hydroxylated monoclinic HfO2(-111), with 2.3 terminal OH and 2.3 bridging OH per nm², reaction Ru(dmbd)(CO)3 → RuC9H10O3* (in which the surface's O-H bond parts; Ru(dmbd)(CO)3 = tricarbonyl(2,3-dimethylbutadiene)ruthenium), 1.31 nm² cell, gas at 10 Pa by transition-state theory on HSE06-D3(BJ)//r2SCAN+rVV10 (remark: r2SCAN+rVV10 missed its lab check on sticking probabilities; the product can fall back, so it assumes a further step that takes 1 s) => log10 of the net rate per site in s⁻¹ at 150 °C, for this reaction in the absence of competing ones -5.0, log10 of the net rate per site in s⁻¹ at 250 °C, for this reaction in the absence of competing ones -7.2, log10 of the net rate per site in s⁻¹ at 350 °C, for this reaction in the absence of competing ones -8.7, log10 of the net rate per site in s⁻¹ at 450 °C, for this reaction in the absence of competing ones -9.7